Q: What does HSE06 give for zinc-blende AlP (110) (9.7 Å slab)?
A: The electron affinity is 4.49 eV.